Calculated properties

a-InGaZnO4 (low density, 5.24 g/cc), In atom (bonded to 5 O at 2.02 to 2.24 Å), defect-free, melt-quenched sample 3 | r²SCAN (remark: such values missed their lab check, which had only other elements; a learned potential made the glass) | indium-115 quadrupolar coupling C_Q: -194 MHz | asymmetry parameter of the nuclear quadrupole interaction: 0.43